{"formula": "K4 Na2 O15 Si6", "sg": "C2/c", "case": "magnesium dopant on a sodium site (Mg_Na)", "xc": "r2SCAN with HSE06 band edges", "remark": "further charges may be stable", "(+1/0) CTL above the VBM [eV]": 5.78, "(+1/0) CTL below the CBM [eV]": 0.21}
{"formula": "(116)-oriented As1 Ca2 O12 W2 Y1 surface", "sg": "I4_1/a", "case": "top layer O, then O, O and O", "xc": "DFT-r2SCAN", "O surface-atom displacement along the outward normal, referenced to the slab center [Å]": -0.01}
{"formula": "Ga1 La2 N3", "sg": "C2/c", "case": "interstitial hydrogen (H_i), under the most favorable growth conditions for the defect", "xc": "r2SCAN with HSE06 band edges", "remark": "further charges may be stable", "formation energy ΔE_f with the Fermi level at the center of the bandgap [eV]": 0.59}
{"formula": "CaAl2Si2-type BaMg2As2", "case": "lithium dopant on a magnesium site (Li_Mg), under the most favorable growth conditions for the defect", "xc": "r2SCAN+rVV10 with HSE06 band edges", "remark": "further charges may be stable", "defect formation energy of the 0 charge state for E_F at the valence band edge [eV]": 0.92, "defect formation energy of the -1 charge state for E_F at the valence band edge [eV]": 1.08}
{"formula": "4H-silicon carbide", "case": "V_C-mediated B_C diffusion, q=+1", "xc": "DFT-r2SCAN", "remark": "this method missed its lab check", "activation energy for migration in the (0 0 1) plane [eV]": 5.35}
{"formula": "(01-12)-oriented Au4 Ca2 La1 Sr1 surface", "sg": "R-3m", "case": "top layer a half layer of Ca, then 2 Au", "xc": "DFT-r2SCAN", "workfunction [eV]": 2.8}
{"formula": "Bi6 O12 Se1", "sg": "R-3", "case": "native bismuth interstitial (Bi_i)", "xc": "r2SCAN with HSE06 band edges", "remark": "further charges may be stable", "unpaired-spin count for q = +5": 0.00, "unpaired-spin count for q = +3": 0.00, "unpaired-spin count for q = +2": 1, "unpaired-spin count for q = +1": 0.00}
{"formula": "Sn3F8", "sg": "P21/c", "case": "Cl on F's site, site 4e at 0.31 0.04 0.14", "xc": "r2SCAN+rVV10 with HSE06 band edges", "remark": "further charges may be stable", "unpaired-spin count for q = +2": 0.00, "unpaired-spin count for q = +1": 1, "unpaired-spin count for q = 0": 0.00}
{"formula": "(10-2)-oriented iron pyroborate surface", "sg": "P-1", "case": "top layer O, then O and Fe2B2O, from the bulk band edges", "xc": "DFT-HSE06", "ionization potential [eV]": 5.1}
{"formula": "(001)-oriented CASN surface", "sg": "P2_1", "case": "top layer 2 N, then AlSi, from the bulk band edges", "xc": "DFT-HSE06", "electron affinity (EA) [eV]": 3.0}
{"formula": "(110)-oriented Ag1 In1 S1 Te1 surface", "sg": "I2_12_12_1", "case": "top layer S, then AgIn and, on the other side, top layer Te, then AgIn", "xc": "r2SCAN+rVV10", "average surface energy [J/m²]": 0.44, "height of occupied surface states above the valence-band maximum (VBM) [eV]": 0.23, "mean surface stress (f_xx + f_yy)/2 (tension positive) [N/m]": 0.4}
{"formula": "(10-11)-oriented Al1 C3 Ti4 surface", "sg": "P6_3/mmc", "case": "top layer Ti, then C (out of TiC), Al, Ti, Ti, Ti, C, C, TiC, Ti, Al, C and Ti", "xc": "DFT-r2SCAN", "workfunction [eV]": 3.5}
{"formula": "(100)-oriented MgCu2-type SrAl2 surface", "sg": "Fd-3m", "case": "top layer a half layer of Al, then Sr", "xc": "DFT-r2SCAN", "Al surface-atom displacement along the outward normal, referenced to the slab center [Å]": -0.36}
{"formula": "β-tellurium trioxide", "case": "interstitial copper (Cu_i)", "xc": "r2SCAN with HSE06 band edges", "remark": "further charges may be stable", "unpaired-spin count for q = +3": 2, "unpaired-spin count for q = +2": 1, "unpaired-spin count for q = +1": 0.00}
{"formula": "low quartz (silica)", "case": "complex of a carbon dopant on a silicon site and an oxygen vacancy (C_Si–V_O)", "xc": "DFT-HSE06", "remark": "C_Si–v_O(+2) may not be converged; shallow levels aren't counted", "most positive stable net charge [e]": 2}
{"formula": "magnesium tin nitride", "sg": "Pna2_1", "case": "lithium dopant on a magnesium site (Li_Mg)", "xc": "DD-RSH-CAM", "remark": "further charges may be stable", "(0/−1) CTL above the VBM [eV]": 1.21, "(0/−1) CTL below the CBM [eV]": 1.50}
{"formula": "Ba2PtZrO6", "sg": "Fm-3m", "case": "Al on Zr's site", "xc": "r2SCAN with HSE06 band edges", "remark": "further charges may be stable", "(0/−1) CTL above the VBM [eV]": 0.55, "(0/−1) CTL below the CBM [eV]": 2.76}
{"formula": "β-gallium oxide", "case": "interstitial manganese (Mn_i) diffusion, q=+2, unpaired electrons: 5", "xc": "DFT-r2SCAN", "migration energy along [0 1 0] [eV]": 0.61, "upper-bound estimate of the (2 0 -1) in-plane migration energy barrier [eV]": 1.31, "upper bound on the 3D migration barrier [eV]": 1.41}
{"formula": "chalcopyrite silver gallium sulfide", "case": "sulfur-on-gallium antisite defect (S_Ga)", "xc": "DFT-HSE06", "(+2/+1) CTL above the VBM [eV]": 0.09, "(+2/+1) CTL below the CBM [eV]": 2.18, "(+1/0) CTL above the VBM [eV]": 0.69, "(+1/0) CTL below the CBM [eV]": 1.59, "(0/−1) CTL above the VBM [eV]": 1.02, "(0/−1) CTL below the CBM [eV]": 1.25}
{"formula": "In1 La1 S3", "sg": "Pnma", "case": "fluorine dopant on a sulfur site (F_S), 4c site at fractional coordinates (0.35, 0.25, 0.51), growth optimized for forming this defect", "xc": "r2SCAN with HSE06 band edges", "defect formation energy of the +1 charge state for E_F at the valence band edge [eV]": -0.84, "defect formation energy of the 0 charge state for E_F at the valence band edge [eV]": 0.94, "defect formation energy of the -1 charge state for E_F at the valence band edge [eV]": 2.94}
{"formula": "As2 Bi1 Mn1 O8", "sg": "I-4m2", "xc": "r2SCAN+U", "total magnetic moment per atom [μB per atom]": 0.4}
{"formula": "fluorite-type barium fluoride", "case": "neutral fluorine vacancy (V_F), q=0, unpaired electrons: 1", "xc": "RPA+ on r2SCAN's orbitals", "remark": "not checked against measurements", "formation energy referenced to half an isolated F2 molecule [eV]": 6.73}
{"formula": "(110)-oriented F3 Nb2 O2 surface", "sg": "C2/c", "case": "top layer F, then F, Nb and O, from the bulk band edges", "xc": "DFT-r2SCAN", "electron affinity (EA) [eV]": 4.4}
{"formula": "Zn2Sn2As3N", "sg": "C2", "case": "Al on Sn's site", "xc": "r2SCAN with HSE06 band edges", "(0/−1) CTL above the VBM [eV]": 0.01, "(0/−1) CTL below the CBM [eV]": 0.27}